Simulation summary

We ran DFT-PBEsol on the (11-20) facet of InGa3AsSb3 (space group R3m, no. 160) (film thickness 10.8 Å) and found that its electron affinity (EA) is 4.1 eV. When the (001) surface of WV2O6 (space group P42/mnm) (8.6 Å film) is calculated with DFT-HSE06 (remark: doubtful), the electron affinity (EA) is 3.1 eV. We ran r2SCAN+D3(BJ)-ATM on the (001) surface of CsAu2F7 (space group C2/c) (9.4 Å film) and found that its electron affinity (EA) is 5.7 eV. We ran DFT-HSE06 on the (001) surface of BaNCOI (space group Pnma) (17.7 Å film) and found that its electron affinity (EA) is 1.4 eV. When the (11-20) surface of CsNa5Bi2 (space group P3m1) (8.2 Å film) is calculated with DFT-r2SCAN, the electron affinity (EA) is 2.9 eV. We ran MS0 on a 2D form of Ga2SnI6 (space group R3, no. 146) (number of layers: 1) and found that its electron affinity (EA) is 3.6 eV. We ran vdW-DF on a 2D form of Hf3S2Se2Te2 (space group C2, no. 5) (number of layers: 1) and found that its electron affinity (EA) is 4.8 eV. We ran PBEsol+D3(BJ) on the (001) facet of Sr2SiO4 (space group Fddd, no. 70) (film thickness 9.7 Å) and found that its electron affinity (EA) is 1.9 eV.